Simulation summary

crystal & symmetry & system & theory & remark & surface energy per unit area [J m⁻²] \\
\hline
Ti12Pb7SrO32 & Cm & (11-1) surface & r²SCAN+rVV10 & - & 0.85 \\
IrAc2 & Pnma & (001) surface & r2SCAN & perhaps lowered by a distortion & 0.55 \\
TiGeSi & C2/c & (010) surface & LDA & - & 1.79 \\
Fe17Mn12 & I-43m & (211) surface & r2SCAN & - & 1.98 \\
Hf4GeC2 & Cmcm & (001) surface & r²SCAN+rVV10 & - & 2.43 \\
Os2Ta2Tb & I4/mmm & (103) surface & r2SCAN & - & 2.16 \\
MoPd & Pmma & (100) surface & r2SCAN & - & 2.33 \\
SnNi3 & P63/mmc & (10-10) surface, non-spin-polarized & r2SCAN & - & 1.47 \\
Zn16Cu7Hf6 & Fm-3m & (111) surface & r2SCAN & - & 1.67 \\
Al2CTe & Pna21 & (100) surface & r2SCAN & - & 1.04 \\
PrFeGe3 & I4mm & (213) surface & r2SCAN & - & 1.09 \\
CrScC2 & P63/mmc & (10-10) surface & r2SCAN & - & 1.93 \\